Within HISS, Zr₂Co₂NiIr in C2/m (remark: without LO-TO splitting) is found to have a highest optical phonon frequency at Γ of 339 1/cm.